formula  symmetry  system  functional  remark  result
AgMnIn4S8  R3m  at 600 K  r2SCAN  -  cubic force at classical thermal amplitudes (% of harmonic) 30; percentage contribution of four-phonon processes to the scattering of heat-carrying phonons 20; wave-like tunneling share of κL in percent 25
RhSeF  P3m1  -  r2SCAN and r2SCAN+rVV10  signs depend on the cell's orientation  r51 (electronic contribution) -2.94 pm/V; r22 (electronic contribution) -2.21 pm/V; r13 (electronic contribution) -1.17 pm/V; r33 (electronic contribution) 2.31 pm/V
CoSn2  I4/mcm  -  r2SCAN  -  mean force-constant self-term for Co 87 N/m; mean force-constant self-term for Sn 110 N/m
CuSnAsS4  Imma  -  r2SCAN + SOC  The undoped crystal's own electrons and holes change the coefficient by 10 μV/K or more up to 10¹⁸ per cm³ at 300 K, up to 10¹⁹ at 600 K and up to 10²⁰ at 900 K, and the second set's often at heavier doping and lower temperature too. Those values, of which some even have their sign reversed, hang on the gap, and on giving electrons and holes the same relaxation time. r2SCAN usually makes a gap too narrow. HSE06 gives these bands a gap of 0.66 eV  intrinsic Seebeck coefficient at 300 K -165 μV K⁻¹; intrinsic Seebeck coefficient at 600 K -93 μV K⁻¹; intrinsic Seebeck coefficient at 900 K -90 μV K⁻¹
Sn2WO5  P21/c  -  HSE06  -  ion-clamped dielectric constant 5.08; optical index n 2.25; double refraction 0.237; normal-incidence reflectance below the band gap 0.148; electronic polarisability 18.0 Å³ per formula unit
W3MoSe6S2  P3m1  -  r2SCAN+rVV10  -  phonon free energy at 50 K 40 meV/atom; phonon free energy at 100 K 37 meV/atom; phonon free energy at 200 K 23 meV/atom; phonon free energy at 298 K -1 meV/atom; phonon free energy at 600 K -118 meV/atom; phonon free energy at 1000 K -330 meV/atom
LaSb3O9  Cmcm  -  r2SCAN  -  ion-clamped dielectric constant 3.92; phonon contribution to the static permittivity 11.2; optical index n 1.98; double refraction 0.057; normal-incidence reflectance below the band gap 0.108; electronic polarisability 20.3 Å³ per formula unit
B2AsP  I-42d  free holes  r2SCAN + SOC  -  max. power factor/τ (T = 300 K) 11 ×10¹⁰ W/(m K² s); max. power factor/τ (T = 600 K) 36 ×10¹⁰ W/(m K² s); max. power factor/τ (T = 900 K) 67 ×10¹⁰ W/(m K² s)
TiNiGe  Pnma  conduction electrons  HSE06 + SOC  -  Seebeck coefficient α for a doping density of 1e+18/cm³ at 900 K -22 μV K⁻¹; Seebeck coefficient α for a doping density of 1e+19/cm³ at 900 K -23 μV K⁻¹; Seebeck coefficient α for a doping density of 1e+20/cm³ at 900 K -30 μV K⁻¹; Seebeck coefficient α for a doping density of 1e+21/cm³ at 900 K -67 μV K⁻¹
SrCuTeF  P4/nmm  -  r2SCAN + SOC  -  intrinsic Seebeck coefficient at 900 K -402 μV K⁻¹
InPS4  I-4  conduction electrons  HSE06 + SOC  -  peak relaxation-time-normalized power factor at 300 K with S at least 100 μV K⁻¹ in absolute value 8.9 ×10¹⁰ W/(m K² s)
strontium magnesium molybdenum oxide (Sr2MgMoO6)  I4/m  conduction electrons  r2SCAN + SOC  -  max. power factor/τ (T = 300 K) 19 ×10¹⁰ W/(m K² s); max. power factor/τ (T = 600 K) 45 ×10¹⁰ W/(m K² s); max. power factor/τ (T = 900 K) 57 ×10¹⁰ W/(m K² s)
CaCuTeO5  C2/c  -  r2SCAN  has imaginary modes  minimum phonon frequency (negative if imaginary) -55 cm^-1; frequency of the highest phonon mode 772 cm^-1
Er2SiO4S  Cmce  -  r2SCAN  -  mean force-constant self-term for Er 198 N/m; mean force-constant self-term for Si 768 N/m; mean force-constant self-term for O 290 N/m; mean force-constant self-term for S 132 N/m
Sr6Y2Al4O15  C2  -  r2SCAN  signs depend on the cell's orientation  Pockels tensor component r63 -0.14 pm/V; Pockels tensor component r43 0.12 pm/V
trechmannite AgAsS2  -  -  r2SCAN + SOC  -  undoped Seebeck coefficient at 900 K in the density-of-states scattering model -326 μV K⁻¹
calcium indium oxide (CaIn2O4)  Cmcm  at 600 K  r2SCAN  -  phononic part of the thermal conductivity 3.4 W/mK; lattice thermal conductivity κ_pure of isotopically pure material 3.4 W/mK; lattice contribution to the thermal conductivity with 100 nm grains 2.8 W/mK; phonon thermal diffusivity Dph 1.1 mm²/s; volumetric specific heat at constant volume 3.10 MJ/(m³ K); heat-capacity-weighted anharmonic phonon linewidth as a percentage of frequency 5.6
EuCOB (Ca4EuO(BO3)3)  Cm  -  HSE06  -  ion-clamped dielectric constant 2.95; optical index n 1.72; double refraction 0.027; normal-incidence reflectance below the band gap 0.070; electronic polarisability 21.2 Å³ per formula unit
Nd3OsO7  Cmcm  -  r2SCAN  4f levels left out  energy above the ground-state hull 0.0 meV/atom; density ρ 7.91 g/cm³; net moment of the non-4f electrons 0.00 μB per formula unit; formation energy with SOC -2.919 eV per atom
ordered Hg0.25Cd0.75S  P-43m  at 300 K  r2SCAN+rVV10  -  phononic part of the thermal conductivity 2.1 W/mK; lattice thermal conductivity κ_pure of isotopically pure material 2.1 W/mK; lattice contribution to the thermal conductivity with 100 nm grains 1.6 W/mK; phonon thermal diffusivity Dph 1.3 mm²/s; volumetric specific heat at constant volume 1.53 MJ/(m³ K); heat-capacity-weighted anharmonic phonon linewidth as a percentage of frequency 2.5
YPd  Cmcm  -  r2SCAN  without LO-TO splitting  highest-frequency Γ mode without LO–TO splitting 169 cm^-1
YScO2Se  P21/m  conduction electrons  HSE06 + SOC  -  Seebeck coefficient α for a doping density of 1e+18/cm³ at 900 K -659 μV K⁻¹; Seebeck coefficient α for a doping density of 1e+19/cm³ at 900 K -461 μV K⁻¹; Seebeck coefficient α for a doping density of 1e+20/cm³ at 900 K -268 μV K⁻¹; Seebeck coefficient α for a doping density of 1e+21/cm³ at 900 K -110 μV K⁻¹
β-zirconium nitride iodide  -  -  r2SCAN+rVV10  -  frequency of the highest phonon mode 666 cm^-1; highest Γ-point LO phonon wavenumber 666 cm^-1; first moment of the normalized phonon density of states 272 cm^-1; Debye temperature from the mean phonon frequency 523 K; width of the widest forbidden frequency range between phonon bands 61 cm^-1; energy of zero-point lattice vibrations 50.7 meV/atom
Cu2MgSiTe4  I-42m  -  r2SCAN + SOC  The undoped crystal's own electrons and holes change the coefficient by 10 μV/K or more up to 10¹⁸ per cm³ at 900 K, and the second set's often at heavier doping and lower temperature too. Those values hang on the gap, and on giving electrons and holes the same relaxation time. r2SCAN usually makes a gap too narrow. HSE06 gives these bands a gap of 1.37 eV  intrinsic Seebeck coefficient at 600 K -35 μV K⁻¹; intrinsic Seebeck coefficient at 900 K 26 μV K⁻¹